First-principles data

We ran PBE on the orthorhombic Bi2Se3 (100) surface (11.7-Å-thick slab) and found that its mean NN distance is 2.777 Å, its extent of the slab's atomic coordinates along the surface normal is 11.82 Å and its shortest nearest-neighbor distance is 2.691 Å.
When the rocksalt LiCl (001) surface (space group No. 225) (5.1-Å-thick slab) is calculated with PBEsol (remark: doubtful), the mean NN distance is 2.436 Å and the shortest nearest-neighbor distance is 2.436 Å.
When the CuPt-ordered AlGaAs2 (11-20) surface (space group No. 160) (4.1-Å-thick slab) is calculated with PBE, the mean NN distance is 2.426 Å, the extent of the slab's atomic coordinates along the surface normal is 2.529 Å and the shortest nearest-neighbor distance is 2.420 Å.
We ran PBEsol on the (100) surface of InBi (space group P4/nmm) (7.3 Å film) and found that its mean NN distance is 3.239 Å, its extent of the slab's atomic coordinates along the surface normal is 4.878 Å and its shortest nearest-neighbor distance is 3.170 Å.
When a (001) film of Ni2GeSi (about 12 Å thick (on the ordered crystal's own axes), with Sn for the outermost Ge) is calculated with PBE, the mean NN distance is 2.334 Å, the vertical height h between the lowest and highest atoms is 11.19 Å and the nearest-neighbor distance between a substituted site and the rest of the film is 2.605 Å.
When the (100) surface of NbAs2 (space group C2/m) (12.2 Å film) is calculated with PBEsol, the mean NN distance is 2.608 Å, the extent of the slab's atomic coordinates along the surface normal is 10.47 Å and the shortest nearest-neighbor distance is 2.532 Å.
When the orthorhombic Al4NiTi (010) surface (space group No. 38) (7.8-Å-thick slab) is calculated with PBEsol, the mean NN distance is 2.540 Å, the extent of the slab's atomic coordinates along the surface normal is 6.254 Å and the shortest nearest-neighbor distance is 2.346 Å.
When the monoclinic NiLiO2 (100) surface (space group No. 12) (7.2-Å-thick slab) is calculated with PBE, the mean NN distance is 1.857 Å, the extent of the slab's atomic coordinates along the surface normal is 6.930 Å and the shortest nearest-neighbor distance is 1.822 Å.
We ran r2SCAN on the α-quartz GeO2 (0001) surface (space group No. 154) (5.7-Å-thick slab) and found that its mean NN distance is 1.695 Å, its extent of the slab's atomic coordinates along the surface normal is 4.846 Å and its shortest nearest-neighbor distance is 1.629 Å.
We ran PBE+D3(BJ) on a two-dimensional crystal of monoclinic Sn5S7Se3 (space group No. 8) (2-layer stack) and found that its mean NN distance is 2.607 Å, its vertical height h between the lowest and highest atoms is 9.243 Å and its average interlayer distance d is 5.899 Å.
We ran PBEsol on the (010) surface of Y2GaAlN4 (space group Cm) (8.7 Å film) and found that its mean NN distance is 1.961 Å, its extent of the slab's atomic coordinates along the surface normal is 7.408 Å and its shortest nearest-neighbor distance is 1.811 Å.
We ran LDA on the orthorhombic ZnMg4O5 (001) surface (space group No. 71) (7.4-Å-thick slab) and found that its mean NN distance is 2.013 Å, its extent of the slab's atomic coordinates along the surface normal is 5.800 Å and its shortest nearest-neighbor distance is 1.978 Å.